Calculated properties

According to optB88-vdW//rev-vdW-DF2, the reaction Ru(s) + SiH(CH3)3(g) → RuSi(s) + 1/2 C(s) + 5/2 CH4(g) (remark: not checked against measurements) has an E_elec(products) − E_elec(reactants) of -1.34 eV, a reaction free energy at 200 °C with each gas at 1 bar of -2.07 eV, a reaction free energy at 300 °C with each gas at 1 bar of -2.23 eV and a reaction free energy at 400 °C with each gas at 1 bar of -2.37 eV.
According to RPBE on rescaled r2SCAN geometries, a free-standing 0.48 nm diameter [100] nanowire of Mo3Al (Pm-3n) (6 atoms per repeat, as Al2Mo4, 300 K, current along the wire) (remark: not checked against measurements) has a ballistic conductance at E − EF = -0.2 eV of 3.99 G₀, a ballistic conductance at E − EF = -0.1 eV of 4.00 G₀, a ballistic conductance at E − EF = +0.1 eV of 3.13 G₀ and a ballistic conductance at E − EF = +0.2 eV of 2.97 G₀.
According to transition-state theory on ωB97M-V//r2SCAN+rVV10, the etch step (*Si)3SiH + HCl(g) → (*Si)3SiCl + H2(g) (HCl replacing H) on Si(111), with one H on each top Si atom (1.15 nm² cell) (remark: r2SCAN+rVV10 missed its lab check on barriers) has a log10 r (r in s⁻¹ per free site) from the gas phase at 1 Torr, 25 °C of -20.5, a log10 r (r in s⁻¹ per free site) from the gas phase at 1 Torr, 250 °C of -10.3, a log10 r (r in s⁻¹ per free site) from the gas phase at 1 Torr, 600 °C of -4.8 and a log10 of the first-order rate constant in s⁻¹ for reaction of the adsorbed reactant at 25 °C of -13.2.
According to optB88-vdW//rev-vdW-DF2, Al(CH3)2Cl2* + TiCl3* -> Ti(CH3)Cl3* + Al(CH3)Cl2* on γ-TiAl(110) with Al termination (remark: this method puts whole depositions too far uphill) has a reaction energy relative to isolated adsorbed species, without coadsorbate interactions of -0.52 eV.